Calculated properties

Sc2GaN3 (P-3m1)
functional: PET-OMAD-S (machine-learned potential)
V/N: 10.6 Å³ per atom

BaZnOSe (Pm)
functional: PBE
V/N: 23.2 Å³ per atom